Computed values

| Crystal | Symmetry | System | Theory | Result | expt. |
|---|---|---|---|---|---|
| orthorhombic ZrSc₂O₅ | Pnma | - | r²SCAN | ρ_calc 4.05 g/cm^3; decomposition energy (negative if stable) 194 meV atom⁻¹; atomisation energy per atom 7.11 eV per atom | - |
| orthorhombic Mn₁₆O₃₁F | Fmm2 | - | r2SCAN+U | ρ_calc 5.15 g/cm^3; decomposition energy (negative if stable) 13 meV atom⁻¹; DOS at EF 0.08 per eV per atom | - |
| cubic ordered In₀.₈₇₅Al₀.₁₂₅Bi | F4̄3m | - | r2SCAN+rVV10 | ρ_calc 7.01 g/cm^3; decomposition energy (negative if stable) 8 meV atom⁻¹; atomisation energy per atom 2.69 eV per atom; DOS at EF 0.02 per eV per atom | - |
| Na2HgSe2 | I4/mmm | - | r2SCAN+rVV10 | ρ_calc 4.68 g/cm^3; decomposition energy (negative if stable) 38 meV atom⁻¹; atomisation energy per atom 2.53 eV per atom | - |
| rock-salt ThC | - | spin polarisation off | r²SCAN | ρ_calc 10.51 g/cm^3; atomisation energy per atom 7.19 eV per atom; DOS at EF 0.395 per eV per atom | ThC (Fm-3m): density = 10.64 g/cm³ (X-ray density); ThC (cubic, Fm-3m): cohesive energy = 7.35 eV per atom (atomization energy from thermochemical data at 298 K) |
| rhombohedral BaK₄I₆ | R3̄c | - | r2SCAN+rVV10 | ρ_calc 3.55 g/cm^3; decomposition energy (negative if stable) 72 meV atom⁻¹; atomisation energy per atom 3.06 eV per atom | - |
| monoclinic OsAsSe | P2₁/c | - | r²SCAN | ρ_calc 10.68 g/cm^3; decomposition energy (negative if stable) 23 meV atom⁻¹; atomisation energy per atom 4.78 eV per atom | density = 10.77 g/cm³ (arsenopyrite type, 298 K, X-ray density) |
| CuGeO3 | P21/c | - | r2SCAN+U+rVV10 | ρ_calc 6.03 g/cm^3; decomposition energy (negative if stable) 66 meV atom⁻¹ | CuGeO3 (Pmma): density = 5.1 g/cm³ (300 K) |